Calculated properties

DD-r2SCAN predicts that a vanadium atom occupying a Ti lattice site in anatase titania in I4_1/amd (net spin 1 μB at charge 0 and 2 μB at charge -1) (remark: the host also self-traps holes; from an extrapolated curve; such barriers missed their lab check, and real ones can be far lower) has a classical capture barrier from the configuration-coordinate curves (hole capture at charge -1) of 1.36 eV.